compound; space group; theory; remark; formation energy [eV per atom]
HgZn3Te4; Cm; HSE; -; -0.5
rhombohedral Sn3SiGe4; R3m, rhombohedral; vdW-DF-cx; doubtful: it includes the strain energy of another functional's geometry; 0.1
monoclinic Sr2MgZr3N6; C2/m, monoclinic; DFT-LDA; -; -1.6
hexagonal IrCuAl2; P6_3mc, hexagonal; LAK; -; -0.6
monoclinic Al2SiGeTe6; Cm, monoclinic; r²SCAN; doubtful: it includes the strain energy of another functional's geometry; -0.3
monoclinic Ir2PtCuAl2; C2, monoclinic; AM05; -; -0.5
monoclinic Li2GaAlSe2S2; C2, monoclinic; GGA-PBEsol; -; -1.0
cubic Hf3NbC4; Pm-3m, cubic; r²SCAN; -; -1.0
monoclinic TaP2 (tantalum diphosphide); C2/m, monoclinic; HSE; -; -0.8
tetragonal RbCsMgBr2Cl2; I4mm, tetragonal; r²SCAN; -; -2.2
tetragonal Si5C4Ge; I-4m2, tetragonal; PET-MAD-S 1.6 (machine-learned potential); -; -0.1
orthorhombic Ba3CaSn2Bi2; Fmmm, orthorhombic; GGA-PBEsol; -; -0.7
trigonal TlCdRhCl6; P312, trigonal; PET-OMAD-S (machine-learned potential); -; -0.9
tetragonal Na2MgCdAs2; P-4m2, tetragonal; GGA-PBEsol; -; -0.5
hexagonal NaCuGa2O4; P-6m2, hexagonal; WC; -; -1.5
orthorhombic Al5As2Sb3; Imm2, orthorhombic; r²SCAN; -; -0.4
monoclinic Rb2YScSe2S2; P2/m, monoclinic; r²SCAN; -; -2.0
Ba2GeTe2F2; P-4m2; PET-MAD-S 1.6 (machine-learned potential); -; -2.4
tetragonal TaZn2Al; P4/mmm, tetragonal; OFR2; -; -0.2
trigonal TlInMo2O8; P-3m1, trigonal; DFT-LDA; -; -2.1
rhombohedral Mg3In2Se6; R3, rhombohedral; r²SCAN; -; -1.1
tetragonal Ba2CaAl; P4/mmm, tetragonal; r2SCAN+SOC; -; -0.1
tetragonal RuRh2Pt; P4/mmm, tetragonal; GGA-PBEsol; -; 0.0
trigonal PbGeTe3; P-31m, trigonal; LAK; doubtful: it includes the strain energy of another functional's geometry; -0.1
monoclinic Li2Ba2ZrSeS4; C2/m, monoclinic; GGA-PBEsol; -; -1.8
rhombohedral InZn2; R-3m, rhombohedral; DFT-LDA; -; 0.3
rhombohedral BaCaIrGa; R3m, rhombohedral; r²SCAN; -; -0.5
monoclinic CdZn2STeSe; C2, monoclinic; PET-OMAD-S (machine-learned potential); -; -0.6
hexagonal Cu5Si (pentacopper silicide); P-62m, hexagonal; HSE; doubtful: it includes the strain energy of another functional's geometry; 0.0
orthorhombic ZrTiS4; Imma, orthorhombic; r²SCAN; -; -1.6
trigonal GaAl5SbAs5; P3m1, trigonal; HSE; -; -0.5
tetragonal TaTiRu4Rh2; P4/mmm, tetragonal; HSE; doubtful: it includes the strain energy of another functional's geometry; -0.4